[PBEsol+DMFT at 600 K] Na4MnO4 in P-1, double counting: following, bands: pbesol, kelvin: 600: magnetic ions' share of the states at the poorer edge of the gap by DMFT, taken as 0 if there is no gap or a wide band sets it = 58 %
[r2SCAN+DMFT at 600 K with a fixed double counting] Ni5N in I4/m, double counting: fixed, bands: r2scan, kelvin: 600: magnetic ions' share of the states at the poorer edge of the gap by DMFT, taken as 0 if there is no gap or a wide band sets it = 0.00 %